DFT results

We ran HSE06 on a Co_{Ga} center in hexagonal GaN (charge +1, spin 5/2, about C3v symmetry, nucleus: Ga with 4 N at 1.93 to 1.98 Å, 3.2 Å from the atom with the most spin, mean of 6 alike) and found that its e²qQ/h for ⁶⁹Ga is 13.9 MHz, its η is 0.21, its local spin population from Voronoi analysis is 0.009 electrons, its site-projected net spin of p character (PAW sphere) is 0.005 electrons and its d-orbital spin population in the atom's PAW sphere is 0.007 electrons.
We ran DD-PBE0 on HSE06 geometries on a Li_{Ga} center in beta-Ga2O3 (charge 0, spin 1, on the Ga site with 4 O at a mean 1.84 Å, about C1 symmetry, nucleus: Ga with 4 O at 1.82 to 1.89 Å, 3.54 Å from the atom with the most spin) and found that its e²qQ/h for ⁶⁹Ga is -24.5 MHz and its local spin population from Voronoi analysis is -0.006 electrons.